First-principles data

Formula, Space group, Case, Theory, Remark, E_f [eV atom⁻¹]
ZrSnS₃Se, Cm, "2D form, 1 monolayer", rev-vdW-DF2, -, -0.92
Ta₃Mo, P2₁/m, -, r²SCAN+D3(BJ)+SOC, doubtful: it includes the strain energy of another functional's geometry, -0.11
SrCa₃Au₂P₂, Cm, -, r2SCAN, -, -1.01
NbW₃Mo₂, Imma, -, r²SCAN+SOC, doubtful: it includes the strain energy of another functional's geometry, -0.06
SrPd₃Ga, P4/nmm, -, SCAN, doubtful: it includes the strain energy of another functional's geometry, -0.66
Hf₂VC₃, P3̄m1, -, PBEsol, -, -0.75
In3GaTeSe2S, P2/m, -, r²SCAN+D3(BJ), -, -0.58
cesium trifluoromethanolate, P2₁/c, -, SevenNet-0 (machine-learned potential), -, -2.02
Ti₃Au₃Zn₃Al₂Ga, P1̄, -, r2SCAN, -, -0.40
TiNb5W2Co4, I4/mmm, -, SevenNet-0 (machine-learned potential), -, -0.11
Mg₆CuZn, I4/mmm, -, PET-MAD-S 1.6 (machine-learned potential), -, -0.03
Zn₂Mo₃O₈, P6₃mc, -, r2SCAN, doubtful: it includes the strain energy of another functional's geometry, -1.97
IrGa2O6, Pnnm, -, N12, doubtful: it includes the strain energy of another functional's geometry, -1.22
MgCu4P2, P42/mnm, -, r2SCAN, -, -0.26
V₂RhC, R3m, -, MACE-MPA-0 (machine-learned potential), -, -0.53
SrCa₂Pd₂, P4/mbm, -, r²SCAN+SOC, -, -0.53
YInBi2, P4/mmm, -, PBEsol, -, -0.47
CaCdI₄, C2/m, "2D form, 1 monolayer", r²SCAN+D3(BJ), -, -1.46
Pb2Sn8SeSTe8, Cmmm, -, r2SCAN, doubtful, -0.36
Rb₇KH₂Cl₂Br₄, Cm, -, r2SCAN, -, -1.64
Au2Ag3, Fdd2, -, PBEsol, -, 0.00
LiAgAl₂Se₄, I4̄, -, HSE06, -, -1.01
Pd5Ge, C2/m, -, PBEsol, -, -0.33
ZnTiN2, Pna21, -, HSE06, -, -0.98